First-principles data

When the (010) InBiS2 surface in C2/m, no. 12 (3.7 Å film) is calculated with PBEsol, the electron affinity χ is 4.7 eV.